## Al₂Cu₄Pd [#139]
DFT (r2SCAN) results
remark: metallic, and in good metals electrons carry most of the heat
bulk over shear modulus: 3.35
longitudinal sound speed: 5.32 km/s
transverse sound speed: 2.46 km/s
mean sound speed: 2.77 km/s
Debye temperature: 354 K
minimum lattice thermal conductivity: 1.1 W/(m K)

## BaH₄Pd [#63]
DFT (r2SCAN) results
absorption of a small sphere in water (400 to 700 nm): 30 μm²/μm³
absorption of a small sphere in water (700 to 1350 nm): 13 μm²/μm³

## Fe₂Ga₉Sr [#191]
DFT (r2SCAN) results
log moment slope with log volume: 2.90
hydrostatic bulk modulus: 79.7 GPa

## BiIrZn [#139]
DFT (r2SCAN) results
mean Bader charge (Ir): -0.93 e
mean Bader charge (Zn): 0.45 e
mean Bader charge (Bi): 0.48 e

## KPd₄Sr [#216]
DFT (r2SCAN) results
formation energy: -0.4 eV per atom

## C₁₂H₁₄Cr₂N₂O₇ [#4]
r2SCAN+rVV10 results
energy above hull: 304 meV/atom
cohesive energy: 4.85 eV/atom
density: 1.84 g/cm³

## CoO₄P [#14]
r2SCAN+U results
nearest neighbours (P–O): 1.53 Å
nearest neighbours (Co–O): 1.81 Å

## BeI₄KRb [#11]
r2SCAN+rVV10 results
hole mass (along b): 0.48 m_e
hole mass (at 20° from [101]): 6.9 m_e
hole mass (along [10−1]): 21 m_e

## F₉PdPt₂ [#5]
DFT (r2SCAN) results
Curie Weiss temperature: 17 K

## Cl₃FrPb [#127]
r2SCAN+rVV10 results
mean Bader charge (Fr): 0.90 e
mean Bader charge (Pb): 1.32 e
mean Bader charge (Cl): -0.74 e

## O₆PaRb₂Ta [#99]
DFT (r2SCAN) results
distance to the next valence band: 0.19 eV

## B₂InIr₂ [#70]
DFT (r2SCAN) results
states at Fermi level with spin-orbit coupling: 0.19 per eV per atom

## GaZr4S8 [R-3m]
r2SCAN+rVV10 results
mean Bader basin volume (Ga): 16.6 Å³
mean Bader basin volume (Zr): 12.6 Å³
mean Bader basin volume (S): 28.7 Å³

## AgGaSn₂ [#123]
DFT (r2SCAN) results
calculated band gap: 0.0 eV

## Sc₅Sn₆Y₅ [#38]
DFT (r2SCAN) results
net spin moment (with spin-orbit coupling): 1.37 μB per formula unit

## Bi₂ErNa₃Se₆ [#12]
r2SCAN+rVV10 shifted to the HSE06 gap results
refractive index at long wavelengths: 2.86
electronic permittivity: 8.20
refractive index at 589 nm: 3.23
birefringence at long wavelengths: 0.243
birefringence at 589 nm: 0.385
onset of direct absorption at 1 per μm: 2.88 eV

## Ga₂MgRh [#63]
DFT (r2SCAN) results
formation energy: -0.5 eV per atom

## Si₂Tc₂Th [#139]
DFT (r2SCAN) results
nearest neighbours (Tc–Si): 2.42 Å
nearest neighbours (Th–Tc): 3.24 Å

## K₃O₄Tc [#31]
DFT (r2SCAN) results
electron density of states mass: 12 m_e
effective density of conduction states at 300 K: 1.1e+21 per cm³
distance to the next conduction band: 0.00 eV
hole mass: 5.8 m_e
hole density of states mass: 5.1 m_e
effective density of valence states at 300 K: 2.9e+20 per cm³

## Co₃CrNi₄ [#139]
DFT (r2SCAN) results
permittivity at 633 nm (ε1): -13
permittivity at 633 nm (ε2): 34

## Mo₆Nb₅Sc [#71]
DFT (r2SCAN) results
field gradient Vzz (Sc): 0.42 ×10²¹ V/m²
field gradient's asymmetry (Sc): 0.66
quadrupole coupling size (Sc): 2.24 MHz
highest NQR line (Sc): 0.457 MHz

## MnSb4O12 [P1]
r2SCAN+U results
elastic constant (C44): 57.1 GPa
elastic constant (C55): 61.1 GPa
elastic constant (C66): 140 GPa
elastic constant (C14): -9.8 GPa
elastic constant (C15): 7.8 GPa
elastic constant (C16): 11.1 GPa

## Cs3SmP2S8 [P21/c]
r2SCAN+rVV10 results
elastic constant (C11): 44.8 GPa
elastic constant (C12): 8.4 GPa
elastic constant (C13): 12.4 GPa
elastic constant (C22): 51.7 GPa
elastic constant (C23): 10.7 GPa
elastic constant (C33): 36.1 GPa

## Co₃Fe₅ [#65]
DFT (r2SCAN) results
reflectance (450 nm): 53 %
reflectance (550 nm): 52 %
reflectance (633 nm): 54 %
reflectance (650 nm): 54 %